Calculated properties

Q: What does PET-OMat-S (machine-learned potential) give for Pd7Ti in Fm-3m (+3% biaxial strain in the (001) plane)?
A: The ΔE vs. the undeformed cell is 11.67 meV/atom and the mean in-plane normal stress in the tension-positive convention is 4.081 GPa.

Q: What does DFT (PBEsol) give for FeCu2Ga4 in I4/mmm?
A: The mean atomic volume is 14 Å3/atom.

Task: estimate the HSE06+BSE result for Sr2BaTe3 in P-3m1.
Answer: refractive index n at 589 nm with electron-hole interaction 2.893

Task: estimate the hybrid DFT (HSE06) result for Al6Zn2Ni in P-62m (remark: without LO-TO splitting).
Answer: highest Γ-point phonon frequency 323 cm⁻¹